DFT-r2SCAN run on Hf4RhGa3 [Pmm2] finished: electrons per atom (filled shells, Hf 5d) = 2.9, band centre from the Fermi level (filled shells, Hf 5d) = -2.05 eV, electrons per atom (filled shells, Rh 4d) = 8.2, band centre from the Fermi level (filled shells, Rh 4d) = -3.21 eV, electrons per atom (filled shells, Ga 4s) = 1.0, band centre from the Fermi level (filled shells, Ga 4s) = -7.00 eV
DFT-r2SCAN run on cubic thulium sesquioxide finished: electrons per atom (filled shells, Tm 5d) = 1.2, band centre from the valence band top (filled shells, Tm 5d) = -2.08 eV, electrons per atom (filled shells, O 2p) = 4.9, band centre from the valence band top (filled shells, O 2p) = -1.48 eV
r2SCAN+rVV10 run on SrTeO3·H2O [#14] finished: electrons per atom (filled shells, H 1s) = 0.4, band centre from the valence band top (filled shells, H 1s) = -6.70 eV, electrons per atom (filled shells, Te 5s) = 1.3, band centre from the valence band top (filled shells, Te 5s) = -7.56 eV, electrons per atom (filled shells, Te 5p) = 2.0, band centre from the valence band top (filled shells, Te 5p) = -3.55 eV
r2SCAN+U run on TlU(PO4)2 [#164] finished: electrons per atom (filled shells, U 5f) = 2.5, band centre from the valence band top (filled shells, U 5f) = -1.56 eV, electrons per atom (filled shells, P 3p) = 1.0, band centre from the valence band top (filled shells, P 3p) = -4.85 eV, electrons per atom (filled shells, O 2p) = 4.8, band centre from the valence band top (filled shells, O 2p) = -2.71 eV
r2SCAN+rVV10 run on RbMnP [#129] finished: electrons per atom (filled shells, Rb 4p) = 6.0, band centre from the valence band top (filled shells, Rb 4p) = -12.51 eV, electrons per atom (filled shells, Mn 3d) = 5.5, band centre from the valence band top (filled shells, Mn 3d) = -2.86 eV, electrons per atom (filled shells, P 3p) = 4.6, band centre from the valence band top (filled shells, P 3p) = -2.46 eV
DFT-r2SCAN run on Y2Ir5InB2 [#127] finished: electrons per atom (filled shells, In 5p) = 2.4, band centre from the Fermi level (filled shells, In 5p) = -3.73 eV, electrons per atom (filled shells, B 2p) = 2.5, band centre from the Fermi level (filled shells, B 2p) = -4.90 eV
DFT-r2SCAN run on ScGa2 [#74] finished: electrons per atom (filled shells, Sc 3d) = 1.9, band centre from the Fermi level (filled shells, Sc 3d) = -1.66 eV, electrons per atom (filled shells, Ga 4s) = 1.0, band centre from the Fermi level (filled shells, Ga 4s) = -7.06 eV, electrons per atom (filled shells, Ga 4p) = 2.3, band centre from the Fermi level (filled shells, Ga 4p) = -3.46 eV
r2SCAN+rVV10 run on C9H10N4O [#2] finished: electrons per atom (filled shells, C 2p) = 2.6, band centre from the valence band top (filled shells, C 2p) = -5.35 eV, electrons per atom (filled shells, H 1s) = 0.6, band centre from the valence band top (filled shells, H 1s) = -6.55 eV, electrons per atom (filled shells, O 2p) = 4.2, band centre from the valence band top (filled shells, O 2p) = -4.86 eV